formula & space group & system & functional & energy relative to the unstrained cell [meV/atom] & uniaxial stress, positive in tension [GPa] \\
\hline
delafossite CuInO2 & R-3m & +0.75% uniaxial strain along [11-20] & r²SCAN & 0.334 & 1.044 \\